First-principles data

amorphous Ta2O5-TiO2-TeO2 (molar ratio 8.7:13:78.3) by r2SCAN with HSE06's shift (remark: a learned potential made the glass) => theoretical Tauc gap 3.616 eV, index of refraction (n) for 633 nm light 2.218